Calculated properties

| compound | space group | case | theory | remark | result |
|---|---|---|---|---|---|
| monoclinic Ga2O3 | - | selenium substituting for oxygen, charge +3, spin 1/2, on the O site with 3 Ga at a mean 1.91 Å, about C1 symmetry, nucleus: O with 3 Ga at 1.87 to 2.00 Å, 2.57 Å from the atom with the most spin | r²SCAN on HSE06 geometries | this charge is never the stable one; in a test radical the isotropic part was over 25% off the all-electron value | isotropic ¹⁷O hyperfine coupling a -53.0 MHz; axial ¹⁷O hyperfine coupling b (A∥ = a + 2b) -25.3 MHz |
| wurtzite AlN | - | germanium–sulfur complex (Ge_Al–S_N), charge -2, atom: Ge with 2 N at 2.01 to 2.46 Å, 1 S at 2.32 Å and 3 Al at 2.44 to 2.62 Å, part of the defect | r²SCAN ΔSCF | such values missed their lab check | core-level Ge 2p binding-energy shift (relative to Ge on Al's site at charge +1) -4.43 eV; initial-state part of the Ge 2p shift (relative to Ge on Al's site at charge +1) -3.81 eV; final-state (screening) part of the Ge 2p shift (relative to Ge on Al's site at charge +1) -0.62 eV |
| amorphous oxide with a metal composition of In:Ga:Zn = 2:1:2 | - | O atom (bonded to 2 In and 1 Ga; 3.74 Å from the defect) at an O vacancy (charge +2; the missing O was bonded to 3 In and 1 Zn; nearest metals Zn at 2.0 Å, In at 2.2 Å, In at 2.6 Å, Zn at 2.8 Å and In at 3.2 Å) | LAK on r²SCAN geometries | such values missed their lab check; a learned potential made the glass | quadrupole coupling C_Q of ¹⁷O 3.83 MHz |
| wurtzite GaN | P63mc | Fe on Ga's site next to interstitial F, charge -1, spin 5/2, about Cs symmetry, nucleus: N with 3 Ga at 1.94 to 1.95 Å and 1 Fe at 1.98 Å, 1.98 Å from the atom with the most spin | r²SCAN on HSE06 geometries | in a test radical the isotropic part was over 25% off the all-electron value | isotropic ¹⁴N hyperfine coupling a 5.36 MHz; axial ¹⁴N hyperfine coupling b (A∥ = a + 2b) 0.70 MHz |
| ZnGaInO4 | No. 10 | tin–vacancy complex (Sn_Ga–V_In), cation-ordered structure, In site coordinated by 6 O, average distance 2.19 Å, total magnetic moment 1 μB for q = -1 and 0 μB for q = -2 | DFT-HSE06 | the same atoms are lower as another defect; such barriers missed their lab check, and real ones can be far lower | classical capture barrier from the configuration-coordinate curves (electron capture at charge -1) 0.07 eV |
| reaction Cu(P(CH3)3)(acac)* → Cu(CH3C(O)CHC(CH2)O)(P(CH3)3)* + H* on Al-terminated θ-CuAl2(001) precovered with 5.5 C2H5 per nm² | - | 1.83 nm² cell, acac: acetylacetonate | harmonic transition-state theory on rev-vdW-DF2 | this method missed its lab check on clean surfaces' barriers; the surface itself rearranges; an adsorbed state may be short-lived; it may split as it lands; the layer rearranges into a higher form than its reference, and a lower one may exist; may be too fast, as any rise to the separated fragments isn't counted | log10 of the forward rate constant in s⁻¹ (200 °C) -6.2; log10 of the forward rate constant in s⁻¹ (300 °C) -3.6; log10 of the forward rate constant in s⁻¹ (400 °C) -1.7 |
| HfZrO4 | Pc | Si on Hf's site next to Sr on Hf's site, polar orthorhombic phase, Hf and Zr in alternate (001) planes, charge -2, C1 symmetry, atom: the defect's Si, with 4 O as neighbours | DFT-r2SCAN | - | on-site force constant (stiffest axis, with all other atoms held) 40.3 eV/Å²; on-site force constant (middle axis, with all other atoms held) 34.1 eV/Å²; on-site force constant (softest axis, with all other atoms held) 29.0 eV/Å² |
| AlMe2(OiPr) adsorbed on bare β-Si3N4(0001) | - | coverage 0.67 per nm², reacted: split into Al (on N), 2 × CH3 (on Si) and C3H7O (on Si), 2 Al-C and 1 Al-O bonds opened | RPBE-D3//r²SCAN+rVV10 | not checked against measurements; counts from the monomer, though the vapour can be largely dimers; the surface is metastable, as it has a lower form; other products may be lower | reactive adsorption energy from the gas (negative if exothermic) -6.86 eV |
| elementary step acac* + H2O* -> Hacac* + OH* on the Rh(100) surface | - | Hacac: acetylacetone (enol), acac: acetylacetonate | harmonic transition-state theory on RPBE//rev-vdW-DF2 | - | log10 of the forward rate constant in s⁻¹ (200 °C, per site at unit coverages) 6.2; log10 of the forward rate constant in s⁻¹ (300 °C, per site at unit coverages) 6.9; log10 of the forward rate constant in s⁻¹ (400 °C, per site at unit coverages) 7.4; log10 of the backward rate constant in s⁻¹ (300 °C, per site at unit coverages) 8.0 |
| the first intermediate in the aqueous cleavage of the Si-O bond of Si(CF3)(OH)2-OSiH3 (a cluster model of a low-k film or a silane's monolayer) by HF | - | 3 further explicit waters, etchant at 1 mol/L, associative path; at this point: adduct | ωB97M-V/SMD//B3LYP-D4 | - | Si-O Wiberg bond order (bond to the leaving group) 0.68; intrinsic atomic orbital charge on the central Si 1.78 e; intrinsic atomic orbital charge on the leaving O -1.02 e; Si-F Wiberg bond order (new bond) 0.46 |
| Ti | No. 194 | vacancy-trapped phosphorus, P coordinated by 12 Ti | DFT-r2SCAN | - | Bader charge of P -1.97 e; Bader volume of P 23.4 Å³ |
| gallium zinc oxide (amorphous, 1 Ga per 5 Zn) | - | O atom (bonded to 4 Zn; 2.29 Å from the defect) at an O vacancy holding one H (charge +1; as H on metal; the missing O was bonded to 1 Ga and 3 Zn; nearest metals Ga at 1.7 Å, Zn at 2.0 Å, Zn at 2.3 Å, Zn at 2.4 Å and Zn at 3.4 Å) | DFT-r2SCAN | not checked against measurements; a learned potential made the glass; without the cell's charged background, about 0.2 eV higher per unit of positive charge; with the core hole its sign may differ | initial-state O 1s binding-energy shift (relative to its element's mean in the defect-free film) 0.34 eV; initial-state O 1s binding-energy shift (relative to the same atom without the defect) 0.70 eV |
| indium gallium oxide (amorphous, 3 In per 1 Ga) | - | In atom (bonded to 5 O; 2.76 Å from the defect) at interstitial H (charge -1; as H on metal; nearest metals In at 1.8 Å, In at 2.1 Å, In at 2.8 Å, In at 2.9 Å and In at 3.5 Å) | HSE06 on r²SCAN geometries | such values missed their lab check, which had only other elements; a learned potential made the glass; usually not the lowest form at this charge | quadrupole coupling C_Q of ¹¹⁵In -229 MHz |
| adsorbed H2O on Ru(10-15) bearing 2.2 preadsorbed trimethylenemethane (tmm) units per nm² | - | 1.35 nm² cell, tmm: trimethylenemethane | rev-vdW-DF2 | the layer rearranges into a lower form than its reference; the search may have missed a lower arrangement of the layer | net Bader charge on the adsorbate 0.00 e; work function change on adsorption -0.09 eV; highest harmonic wavenumber of the adsorbate 3596 cm-1 |
| interstitial H near the interface of SiO2 on relaxed Si0.5Ge0.5(001) | - | 1.0 Å into the amorphous SiO2 from interface 2, bonded to 1 Ge + 1 Si at charge +1, bonded to 1 Si at charge -1 | DFT-HSE06 | one site in one model; a metastable level; this method missed its lab check; includes rebonding | vertical level above valence band of Si0.5Ge0.5 (charge +1 to 0) 0.91 eV; relaxation energy after the vertical transition (charge +1 to 0) 0.32 eV; vertical level above valence band of Si0.5Ge0.5 (charge 0 to +1) 0.08 eV; relaxation energy after the vertical transition (charge 0 to +1) 0.51 eV; mass-weighted displacement ΔQ between the charge states (+1/0) 4.5 amu^½ Å |
| gas-phase dissociative electron attachment e⁻ + Zr(NMe2)3(SMe) → Zr(NMe2)3 + SMe⁻ | - | - | r²SCAN-D4//ωB97X-D3(BJ) | not checked against measurements | thermochemical threshold energy at 0 K 2.02 eV |